DFT results

Q: What does SCAN+rVV10 give for Ir_Nb in GdNbO4 (C2/c) (on 1 of 4 sublattice sites)?
A: The net spin magnetic moment per cell is 28 μB and the largest atomic spin magnetic moment is 6.829 μB.

Q: What does LDA give for V_Bi× in KP2BiS6 (P21) (40-site supercell)?
A: The net spin magnetic moment per cell is 1 μB and the largest atomic spin magnetic moment is 0.411 μB.

Q: What does PBEsol give for V_O× (site 4 of 4) in MgCrP2O7 (C2) (33-site supercell)?
A: The net spin magnetic moment per cell is 12 μB and the largest atomic spin magnetic moment is 3.271 μB.

Task: estimate the WC result for Ba_Y in M-YTaO4 (C2/c) (on 1 of 4 sublattice sites).
Answer: net spin magnetic moment per cell 1 μB and largest atomic spin magnetic moment 0.418 μB